Simulation summary

Formula, Symmetry, Case, Method, Ionization potential [eV]
MgBe2Te3, Cc, "(010) surface, 6.3 Å film", r2SCAN+D3(BJ), 5.49